Mg4Se3Te in Cm, (010) slab, 10.8-Å-thick slab
functional: HSE06+D3(BJ)
calculated electronic band gap: 3.49 eV

Sc3InN4 in I4/mmm, neutral Sc vacancy (site 2 of 2), 32-atom cell
functional: DFT (PBEsol)
mean outward NN displacement Δr around the defect: 0.119 angstrom
max. displacement of host atoms: 0.128 angstrom

KMo2AgC2 in P-6m2, Pt-on-Ag substitution (Pt_Ag), on 1 of 4 sublattice sites
functional: DFT (PBE)
N(E) within ~0.4 eV of EF: 0.664 states/eV per atom

WMoSe3Te in P3m1, neutral Se on the W site (Se_W), 24-atom cell, chemical potentials of the pure elements
functional: DFT (PBEsol)
remark: doubtful: it includes the strain energy of another functional's geometry
ΔEf: 3.51 eV